Calculated properties

Task: estimate the HSE result for ordered CuBSe₀.₅S₁.₅ (space group No. 5).
Answer: formation energy from the elements -0.40 eV per atom

Task: estimate the the study of adsorption in HSE06+D4 (starting from r2SCAN's structures) result for the (0 2 3) facet of Pd₅Ge (space group No. 12).
Answer: energy of adsorption of hydrogen from D4-corrected HSE06 -0.83 eV, energy of adsorption of sulfur from D4-corrected HSE06 -1.76 eV and E_ads(H) − E_ads(S) (HSE06+D4) 0.93 eV

Q: What does DD-r2SCANH with spin-orbit coupling give for InAl2P3 (space group Cc)?
A: The DD-r2SCANH minimum direct gap minus fundamental gap is 0.21 eV.

Task: estimate the r²SCAN result for Li₂MgGeTe₄ (space group No. 121).
Answer: formation energy from the elements -0.72 eV per atom

Q: What does r2SCAN+rVV10 give for the (1 1 0) facet of BaGa₂I₆ (space group No. 84)?
A: The γ_surf is 0.20 J m⁻².

Task: estimate the the study of doping limits (r2SCAN, against HSE06's band edges) result for AgMg₂InTe₄ (space group No. 121).
Answer: n-type Fermi-level limit below EC 0.439 eV and p-type pinning level E_pin − E_VBM 0.58 eV

Q: What does r2SCAN+rVV10 give for the (0 0 1) facet of Bi₅Zr₂O₁₂ (space group No. 12)?
A: The γ_surf is 0.45 J m⁻².

Task: estimate the optB86b-vdW result for BiNi₂Te₂ (space group No. 194).
Answer: average volume per atom 21.8 Å3/atom